r2SCAN run on interstitial C at the (113) twin boundary of C54-TiSi2, 1.4 solute atoms nm⁻², cell setting with a shortest and c longest (remark: not checked against measurements) finished: segregation energy from the same sort of site in bulk TiSi2 (negative if bound) (most stable site) = -1.82 eV